Calculated properties

Within PBE+D3(BJ), W$_3$MoSe$_5$Te$_3$ in No. 6 is found to have a cell volume per atom of 21.5 Å³/atom.
Within WC, Mg$_2$TiSiO$_6$ in No. 146 is found to have a CBM effective mass of 2.07 m_0.
Within PBEsol, Bi$_2$FeAlO$_6$ in No. 146 (+2% biaxial strain in the (0001) plane, other dimensions held) (remark: not the ground state; doubtful) is found to have a strain energy of 10.36 meV atom⁻¹.
Within PBEsol, TiNi in No. 129 (at 7.5 GPa) is found to have a D(E) averaged from about 0.2 eV below to about 0.2 eV above E$_F$ of 1.107 states/eV per atom and a Fermi-surface average of v$_F$ of 2.395 10⁵ m/s.
MnSi in No. 216 was studied in MACE-MPA-0 (machine-learned potential), where its energy per atom referenced to the P213 structure equals 1178 meV atom⁻¹.
Within PBEsol, Tl$_3$ClBr$_2$ in No. 187 is found to have a formation energy from the elements of -0.89 eV atom⁻¹.
Within PBE, Zn$_4$HgTe$_5$ in No. 44 is found to have a calculated density of 5.923 g/cc, an average nearest-neighbour interatomic distance of 2.693 Å, a lattice constant a of 4.437 Å, a cell parameter along the b axis of 22.18 Å, a unit-cell parameter c of 6.269 Å and a ⟨d$_{NN}$⟩ (Zn site, 4-fold coordination) of 2.685 Å.
Within PBE, GeSiO4 in Cmmm (+1% uniaxial strain along [100]) is found to have a maximum first-shell O–neighbour separation r$_{max}$ of 1.961 Å and an average strain perpendicular to the loading direction of -0.109 %.
Sc3AlIn2N6 in C2/m was studied in PBE (remark: doubtful), where its CBM effective mass equals 0.30 m_0.
A sheet of MoTe$_2$ was studied in PBE (remark: without LO-TO splitting), where its highest Γ-point phonon frequency equals 286 cm⁻¹.
Within PBE, Hf$_3$SnO$_8$ in No. 121 is found to have a CBM effective mass of 0.70 m_0.
InGaN$_2$ in No. 156 (+1.5% uniaxial strain along [1-100]) was studied in PET-MAD-S 1.6 (machine-learned potential) (remark: without LO-TO splitting), where its highest Γ-point phonon frequency equals 656 cm⁻¹.
Within MACE-MPA-0+D3(BJ) (machine-learned potential), Ga6AsN5 in P31m (+2.4% biaxial strain in the (0001) plane, other dimensions held) is found to have a strain energy of 12.92 meV atom⁻¹ and an average in-plane stress (tensile positive) of 6.198 GPa.
SiI$_3$ in No. 12 was studied in rev-vdW-DF2, where its lowest zone-centre optic mode frequency (negative when imaginary) equals 21.51 cm⁻¹.
BaPbZr$_2$O$_6$ in No. 123 was studied in r2SCAN, where its formation energy from the elements equals -3.13 eV atom⁻¹.
Within PET-OMat-S (machine-learned potential), RbAgAu$_6$S$_4$ in No. 8 (-2% uniaxial strain along [010]) is found to have a cell volume per atom of 27.2 Å³/atom.
MgPb in Pmma (+1.5% biaxial strain in the (001) plane) was studied in MACE-MPA-0 (machine-learned potential) (remark: without LO-TO splitting), where its highest Γ-point phonon frequency equals 163 cm⁻¹.
Ge2SiN4 in Cc was studied in r2SCAN, where its minimum first-shell distance around N equals 1.741 Å and its maximum first-shell N–neighbour separation r$_{max}$ equals 1.874 Å.
Within r2SCAN, MgW in No. 65 (-3% biaxial strain in the (010) plane, other dimensions held) is found to have a D(E) averaged from about 0.2 eV below to about 0.2 eV above E$_F$ of 0.494 states/eV per atom.
HfZr2TiSe8 in I-42m was studied in PBEsol, where its cell volume per atom equals 23.0 Å³/atom.
Within PBEsol, Bi2TaNbO8 in Pm (-3% uniaxial strain along [100]) is found to have a lattice constant a of 4.423 Å, a cell parameter along the b axis of 3.213 Å, a unit-cell parameter c of 11.47 Å, a calculated density of 8.347 g/cc, an average nearest-neighbour interatomic distance of 2.049 Å and a minimum first-shell distance around Ta of 1.902 Å.
Ba$_2$SrWO$_6$ in No. 148 was studied in r2SCAN, where its lattice constant a equals 6.137 Å, its unit-cell parameter c equals 14.64 Å, its calculated density equals 6.697 g/cc, its average nearest-neighbour interatomic distance equals 2.139 Å, its minimum first-shell distance around Ba equals 2.699 Å and its maximum first-shell Ba–neighbour separation r$_{max}$ equals 3.133 Å.
Within HSE06, Mg2ScTaO6 in Pmm2 is found to have a theoretical VBM–CBM gap of 3.94 eV.
Bi$_5$AsSe$_3$Te$_3$ in No. 156 was studied in PBE+D3(BJ), where its cell volume per atom equals 29.8 Å³/atom.
InGaAl2P4 in Pm was studied in optB88-vdW, where its CBM effective mass equals 0.24 m_0.
Within PBEsol, YRu3Si2 in P6/mmm (+1.5% biaxial strain in the (10-10) plane) is found to have a cell volume per atom of 16.0 Å³/atom.
A sheet of PtSe was studied in LDA+SOC, where its D(E) averaged from about 0.2 eV below to about 0.2 eV above E$_F$ equals 0.597 states/eV per atom.
MgZn4S5 in R3m (+3% biaxial strain in the (0001) plane) was studied in PET-OMAD-S+D3(BJ) (machine-learned potential), where its cell volume per atom equals 20.0 Å³/atom.
Re$_2$O$_4$Cl$_5$ in No. 1 (+1.5% biaxial strain in the (001) plane) was studied in r²SCAN+rVV10 (remark: doubtful), where its CBM effective mass equals 4.36 m_0.
Gd$_2$SeTe in No. 166 was studied in PBEsol, where its calculated density equals 8.203 g/cc, its average nearest-neighbour interatomic distance equals 2.925 Å, its lattice constant a equals 4.183 Å, its unit-cell parameter c equals 20.89 Å and its ⟨d$_{NN}$⟩ (Te site, 6-fold coordination) equals 3.092 Å.
Within PBE, CaF2-type NiSi$_2$ (remark: without LO-TO splitting) is found to have a highest Γ-point phonon frequency of 312 cm⁻¹.
LiBaLaTeO$_6$ in No. 216 was studied in SevenNet-l3i5 (machine-learned potential), where its cell volume per atom equals 13.2 Å³/atom.